CuAu-type GaInAs2, Be–S defect pair (Be_{Ga}–S_{As}), an ordered alloy, in its lowest form at each charge; HSE06 (remark: not checked against measurements); hydrostatic strain-induced shift in formation energy for charge state q = 0 at ΔV/V = -1.5%: -112 meV; hydrostatic strain-induced shift in formation energy for charge state q = 0 at ΔV/V = +1.5%: 106 meV; ΔE_form (-2% biaxial strain, (001) plane, q = 0): -165 meV; ΔE_form (+2% biaxial strain, (001) plane, q = 0): 142 meV; formation enthalpy change of the defect in charge state 0 with uniaxial loading along the tetragonal-cell [100] direction to -1% strain, preferred orientation: -43 meV; formation enthalpy change of the defect in charge state 0 with uniaxial loading along the tetragonal-cell [100] direction to +1% strain, preferred orientation: 32 meV
a Si vacancy near the interface of SiO2 on Si0.75Ge0.25(110) strained to Si, 8.7 Å into the Si0.75Ge0.25 from interface 1, at a site bonded to 4 Si; HISS (remark: one site in one model; a nearby site is lower; a lower state of another sort isn't counted; not converged with the cell's size; the same calculation in HSE06 missed its lab check); (+1/0) charge transition level above the VBM of Si0.75Ge0.25: 0.00 eV